DFT results

According to r2SCAN+rVV10, NNa3Xe (#221) has a mass per unit volume of 3.08 g/cm³, an energy relative to competing phases of 316 meV atom⁻¹ and an E_coh of 1.42 eV atom⁻¹.
According to a learned potential, harmonic, on a structure that the potential relaxed and DFT didn't, CaNi2P2Sr (#194) has a lowest Γ-point optical phonon frequency from a machine-learned potential (negative if imaginary) of 55 cm-1, an ω_max(Γ) (MLIP, no LO-TO splitting) of 345 cm-1, a lowest phonon frequency at cell-doubling wavevectors from a machine-learning potential (negative if imaginary) of 30 cm-1, a frequency of the most unstable phonon mode with a machine-learned interatomic potential (negative, or 0 if all modes are stable) of 0 cm-1, a highest phonon frequency from a machine-learned interatomic potential of 346 cm-1 and a ⟨ωph⟩ (ML potential) of 193 cm-1.
According to HSE, Mg3H4F2 (C2/m) has a low-frequency dielectric constant of 4.4.
According to r2SCAN+rVV10, delafossite AgN2Ta (#166) (remark: without LO-TO splitting) has a highest phonon wavenumber at q = 0 (without LO–TO splitting) of 756 cm-1.
According to optB86b-vdW, SSeTa (#156) has an average volume per atom of 20.4 Å³/atom.
At the an optimally tuned hybrid level, aluminum tetraoxycarbide (#82) shows a theoretical energy gap of 5.66 eV.
According to HSE, thallium(I) orthoborate (#176) has a theoretical energy gap of 2.10 eV.
At the r²SCAN level, S7Sc2Zr3 (#2) shows a mass per unit volume of 4.05 g/cm³, an energy relative to competing phases of 33 meV atom⁻¹, an E_coh of 5.79 eV atom⁻¹ and a N(EF) of 0.41 per eV per atom.